## amorphous Ga2O3, Ga atom (bonded to 5 O; to 4 O without the defect; 3.75 Å from the defect) at interstitial H (charge +1; as a hydroxyl; nearest metals Ga at 2.4 Å, Ga at 2.5 Å, Ga at 2.5 Å, Ga at 2.7 Å and Ga at 2.8 Å)
LAK on r2SCAN geometries results
remark: such values missed their lab check; a learned potential made the glass
NQCC C_Q for Ga-71: 12.4 MHz

## amorphous In-Ga-Zn oxide (In:Ga:Zn = 1:2:1), Ga atom (bonded to 4 O; 3.03 Å from the defect) at interstitial H (charge -1; as H on metal; nearest metals Zn at 1.8 Å, In at 1.9 Å, Zn at 2.8 Å, Ga at 3.0 Å and Zn at 3.2 Å)
LAK on r2SCAN geometries results
remark: such values missed their lab check; a learned potential made the glass; usually not the lowest form at this charge; includes a lasting rearrangement of the glass
NQCC C_Q for Ga-71: 38.0 MHz

## amorphous InGaZnO4 quenched at 270 K/ps, Ga atom (bonded to 4 O; 3.54 Å from the defect) at an O vacancy holding one H (charge +1; as H on metal; the missing O was bonded to 2 In, 1 Ga and 1 Zn; nearest metals In at 2.0 Å, Zn at 2.2 Å, In at 2.8 Å, Ga at 3.3 Å and Ga at 3.5 Å)
HSE06 on r2SCAN geometries results
remark: such values missed their lab check; a learned potential made the glass; includes a lasting rearrangement of the glass
NQCC C_Q for Ga-71: 18.9 MHz

## a-InGaZnO (In:Ga:Zn = 1:3:2), Ga atom (neighbours O at 1.83, 1.89 and 1.92 Å; H at 1.60 Å; nearest metal Zn at 2.81 Å; 1.6 Å from the defect) at an O vacancy holding two H (charge 0; as two H on metals; the missing O was bonded to 1 Ga and 3 Zn; nearest metals Ga at 1.8 Å, Zn at 2.0 Å, Zn at 2.2 Å, Zn at 2.2 Å and Ga at 3.0 Å)
HSE06 on r2SCAN geometries results
remark: such values missed their lab check; a learned potential made the glass
NQCC C_Q for Ga-71: -18.1 MHz
quadrupole asymmetry parameter η: 0.61

## amorphous In-Ga oxide (In:Ga = 1:1), Ga atom (bonded to 5 O; 2.86 Å from the defect) at interstitial H (charge -1; as H on metal; nearest metals In at 1.8 Å, Ga at 2.3 Å, Ga at 2.9 Å, In at 3.0 Å and Ga at 3.2 Å)
HSE06 on r2SCAN geometries results
remark: such values missed their lab check; a learned potential made the glass; usually not the lowest form at this charge
NQCC C_Q for Ga-71: 11.7 MHz